Q: What does rMS-RPBEl give for the (010) surface of Rb2SrSn2Se4 in C2/m (8.4 Å film)?
A: The E_vac − E_CBM is 2.43 eV.

Task: estimate the DFT (LDA) result for the Mg₃SSe₂ (100) surface in Immm (film thickness 7.6 Å).
Answer: E_vac − E_CBM 4.01 eV

Q: What does r²SCAN+D3(BJ) give for the (100) surface of Hg2ZnS3 in Cmc21 (18.1 Å film)?
A: The E_vac − E_CBM is 4.77 eV.

Q: What does HSE03 give for the NaGaO₂ (010) surface in Pna2₁ (film thickness 7.2 Å)?
A: The E_vac − E_CBM is 2.86 eV.

Q: What does DFT (r2SCAN) give for the (001) surface of Cd2SiO4 in Fddd (8.9 Å film)?
A: The E_vac − E_CBM is 5.15 eV.

Task: estimate the hybrid DFT (HSE06) result for the AgGaO₂ (010) surface in Pna2₁ (film thickness 7.1 Å).
Answer: E_vac − E_CBM 4.70 eV

Task: estimate the rVV10 result for the (100) surface of ScGeTaO6 in P42nm (9.3 Å film).
Answer: E_vac − E_CBM 5.21 eV

Task: estimate the hybrid DFT (HSE06) result for the ThS₂ (311) surface in Fm3̄m (film thickness 11.9 Å).
Answer: E_vac − E_CBM 2.98 eV